Simulation summary

An O atom (bonded to 3 In and 1 Zn; 3.45 Å from the defect) at an O vacancy holding two H (charge +2; as one H on metal and a hydroxyl; the missing O was bonded to 2 In, 1 Ga and 1 Zn; nearest metals In at 1.6 Å, Ga at 2.4 Å, In at 2.5 Å, Zn at 2.8 Å and In at 3.7 Å) in amorphous In-Ga-Zn oxide (In:Ga:Zn = 4:1:1) was studied in r2SCAN (remark: such values missed their lab check; a learned potential made the glass; the sign means little, as η is near 1), where its NQCC C_Q for ¹⁷O equals 1.37 MHz and its η (EFG) equals 0.96.

the gas-phase reaction Si2Cl6 → Si(SiCl3)Cl2 + Cl was studied in a collision-limit estimate on ωB97M-V//PBE0-D3(BJ) (remark: not checked against measurements), where its upper limit of log10 k∞ (k∞ in s⁻¹) at 200 °C equals -31.9, its upper limit of log10 k∞ (k∞ in s⁻¹) at 300 °C equals -23.2 and its upper limit of log10 k∞ (k∞ in s⁻¹) at 400 °C equals -17.0.

monoclinic P21/c HfO$_{2}$ doped with 6.25% Si on the cation sites (σ = 0, single SQS configuration, Hf$_{30}$Si$_{2}$O$_{64}$) was studied in r2SCAN+rVV10, where its mean net Bader charge of Si equals 3.29 e, its mean net Bader charge of Hf equals 2.72 e and its mean net Bader charge of O equals -1.38 e.

Within HSE06 ΔSCF on r2SCAN geometries, an In atom (neighbours O at 2.08, 2.12, 2.18, 2.30, 2.31 and 2.36 Å; nearest metal Ga at 3.01 Å; 2.6 Å from the defect) at interstitial H (charge +1; as a hydroxyl; nearest metals In at 2.6 Å, In at 2.8 Å, Ga at 2.8 Å, In at 2.9 Å and Ga at 3.1 Å) in amorphous 2:1:1 indium-gallium-zinc oxide (remark: not checked against measurements; a learned potential made the glass; without the cell's charged background, about 0.2 eV higher per unit of positive charge) is found to have an In 3d core-level binding energy shift relative to the In average in the defect-free film of 0.63 eV.

the surface step MoCl$_{5}$* + SiCl$_{3}$* → MoCl$_{4}$* + SiCl$_{4}$* on the silicon-terminated (110) face of Mo$_{3}$Si was studied in RPBE//rev-vdW-DF2, where its reaction barrier referenced to the separately adsorbed reactants equals 1.00 eV.

the gas-phase DI channel e⁻ + InH$_{3}$(OH$_{2}$) → 2e⁻ + InH$_{2}$(OH$_{2}$)⁺ + H was studied in B2GP-PLYP-D3(BJ)//ωB97X-D3(BJ) (remark: not checked against measurements), where its thermochemical onset at 0 K equals 8.76 eV.

TiAl$_{3}$ (I4/mmm, tetragonal) (0.2 at% Ti above stoichiometry, D0_22 (tI8) polymorph) was studied in r2SCAN + transition-state theory with r2SCAN vibrations (remark: this method missed its lab check on diffusion in compounds; a lower path may exist), where its E$_{a}$ of Al net-transport diffusivity (not tracer) at 300 °C, ∥ c equals 3.38 eV, its log₁₀ of the c-axis Al diffusivity for net mass transport (not the tracer diffusivity) in cm²/s at 100 °C equals -46.7, its log₁₀ of the c-axis Al diffusivity for net mass transport (not the tracer diffusivity) in cm²/s at 300 °C equals -30.8, its log₁₀ of the c-axis Al diffusivity for net mass transport (not the tracer diffusivity) in cm²/s at 400 °C equals -26.4, its c-axis diffusion prefactor D$_{0}$ for net mass transport of Al (non-tracer) equals 0.08 cm²/s and its activation volume for net-transport (non-tracer) diffusion of Al along the c axis equals 1.05 atomic volumes.

Al$_{2}$Pd (Fm$\bar{3}$m, cubic) was studied in RPBE//rev-vdW-DF2 (remark: counts from a falsely ferromagnetic state of an element), where its harmonic formation enthalpy at 298 K equals -0.597 eV atom⁻¹.

the surface reaction CH$_{3}$CH$_{2}$CH$_{2}$_ads → CH$_{3}$CH$_{2}$CH_ads + H_ads on NiSi(010) terminated by both Ni and Si atoms (axis convention b < a < c) was studied in rev-vdW-DF2 (remark: not checked against measurements), where its reaction energy at infinite separation of the adsorbed species equals -0.08 eV.

A substitutional arsenic impurity at the aluminum site in Al$_{3}$YN$_{4}$ (Cm, monoclinic) (ordered compound, not a random alloy, Wyckoff site 2a, 4 × N at d$_{avg}$ = 1.96 Å) was studied in HSE06 (remark: a charge may not be stable), where its minimum stable charge state equals -4 e.

The reaction Ge2H6 → GeH2(GeH3)* + H* (opening one of the surface's Si-Si bonds) on silicon (100) surface, 2×1 dimer reconstruction, with one hydrogen atom on each dimer atom (in-plane cell area 1.18 nm²) was studied in r2SCAN+rVV10, where its length of the Ge-Si bond created by the reaction, measured in the product equals 2.38 Å and its length of the H-Si bond created by the reaction, measured in the product equals 1.49 Å.

dissociative electron capture by Si(SiH$_{3}$) in the gas phase to form Si⁻ and SiH$_{3}$ was studied in ωB97M-V//ωB97X-D3(BJ) (remark: not checked against measurements), where its thermochemical onset at 0 K equals 1.26 eV.

A substitutional aluminum impurity at the hafnium site in HfN (Fm$\bar{3}$m, cubic) (rich limits from the elemental reference phases or the onset of spontaneous vacancy formation, neglecting secondary compound phases) was studied in r2SCAN (remark: not checked against measurements), where its solution energy of Al under Hf-rich conditions, relative to bulk Al equals 1.67 eV and its solution energy of Al under N-rich conditions, relative to bulk Al equals 0.79 eV.

Within r2SCAN molecular dynamics, a recoiling Al atom in Al$_{2}$O$_{3}$ (corundum lattice, primary knock-on atom with 6 bonds to O, 190-atom simulation cell at 0 K, initial velocity along [1 -0.81 -0.19 -0.49], 39° off the direction of a bond partner, impact parameter 0.7 Å for the Al atom 3.1 Å ahead, one run at a recoil energy of 56.3 eV) is found to have a distance between the recoiling atom and its original site 36.41 fs into the recoil of 3.07 Å, a distance between the recoiling atom and its original site 55.72 fs into the recoil of 3.38 Å, a distance between the recoiling atom and its original site 80.71 fs into the recoil of 3.34 Å, a distance between the recoiling atom and its original site 121.38 fs into the recoil of 2.71 Å, a distance between the recoiling atom and its original site 182.13 fs into the recoil of 1.61 Å and a distance between the recoiling atom and its original site 273.12 fs into the recoil of 1.29 Å.

Within PBE0-D3(BJ), the gas-phase reaction GaF3(NMe3) → GaF3 + NMe3 (remark: this method missed its lab check) is found to have a bond dissociation enthalpy, ΔH_298 of 175.1 kJ mol⁻¹ and a molar reaction entropy Δ_rS_m at 298 K and 1 bar of 163 J/(mol K).

[1$\bar{1}$00] symmetric tilt grain boundary with (11$\bar{2}$3) boundary plane in hcp Zr was studied in r2SCAN (remark: r2SCAN puts another bulk phase lower; a lower structure may exist; may depend on the cell's size; the boundary is a wide layer), where its r$_{void}$,max (void center to nearest nucleus) equals 2.27 Å.

a free-standing rock-salt (Fm-3m) GaN(100) slab with 6 cation layers (without adsorbed species) was studied in r2SCAN+rVV10 (remark: not checked against measurements), where its effective coordination number (ECoN) of cation layer 1, counted from the surface (average of the two surfaces) equals 5.0, its effective coordination number (ECoN) of cation layer 2, counted from the surface (average of the two surfaces) equals 6.0 and its effective coordination number (ECoN) of cation layer 3, counted from the surface (average of the two surfaces) equals 6.0.

Within RPBE//rev-vdW-DF2, Cu(CH$_{3}$)(ads) → Cu(ads) + CH$_{3}$(ads) on Cu(111) is found to have an activation energy (E$_{a}$) relative to the adsorbed reactant state of 0.71 eV.

Within rev-vdW-DF2, scission of chemisorbed SiCl$_{3}$N(CH$_{3}$)$_{2}$ into adsorbed N(CH$_{3}$)$_{2}$ and adsorbed SiCl$_{3}$ on CsCl-type RuSi(110) with Ru/Si termination (remark: not checked against measurements) is found to have a reaction energy at infinite separation of the adsorbed species of -0.57 eV.

Within LAK on r2SCAN geometries, an O atom (bonded to 1 In, 1 Ga and 2 Zn at 1.90 to 2.22 Å) in amorphous 2:3:1 indium-gallium-zinc oxide (quenched sample no. 2, free of defects) (remark: such values missed their lab check; a learned potential made the glass) is found to have a NQCC C_Q for ¹⁷O of 1.62 MHz.

An In atom (with a share of the trapped electrons; neighbours O at 2.07, 2.22, 2.32, 2.58 and 2.60 Å; nearest metal Ga at 2.69 Å; 1.82 Å from the defect) at an O vacancy (charge 0; the missing O was bonded to 2 In and 1 Ga; nearest metals Ga at 1.2 Å, In at 1.8 Å, In at 2.6 Å, Ga at 3.3 Å and Zn at 3.6 Å) in low-density a-InGaZnO$_{4}$ model with ρ = 5.53 g·cm⁻³ was studied in r2SCAN (remark: not checked against measurements; a learned potential made the glass; with the core hole its sign may differ), where its In 1s binding energy shift without final-state effects, relative to the In average in the defect-free film equals 0.06 eV and its In 1s BE shift (initial state only, same atom, defective minus pristine) equals 0.25 eV.

Within r2SCAN+rVV10//rev-vdW-DF2, the sublimation Al2(C6H12NO)2(Me)4(s) → Al2(C6H12NO)2(Me)4(g) (C6H12NO has SMILES CC([O-])=NC(C)(C)C) (molecular crystal, space group C2) (remark: the same calculation in rev-vdW-DF2 missed its lab check on differences between like compounds) is found to have a static-lattice sublimation energy of 140.0 kJ mol⁻¹ and an enthalpy change on sublimation at 298 K of 134.4 kJ mol⁻¹.

Within PBEsol, the step along [010] on the Al-ended (100) surface of AlRu (Pm$\bar{3}$m, cubic) (vicinal (501), terrace width = 14.9 Å, step height = 1 layer, unreconstructed, minimum-energy edge termination (PBEsol, midpoint μ), CN_min = 6 (Al), Al excess vs bulk + terraces = 0.5 atoms/period, avg. over Al sites with CN = 9, r$_{cut}$ = 3.09 Å) is found to have an atomic shift from the bulk-truncated position perpendicular to the vicinal plane (positive toward the vacuum) of -0.18 Å and a mean signed deviation of bond lengths from their bulk values of -2.5 %.

Al(MeCp)I2 adsorbed on Al/Sc-terminated Al3Sc(111) was studied in rev-vdW-DF2, where its longest Al-I bond length in the adsorbate equals 2.78 Å.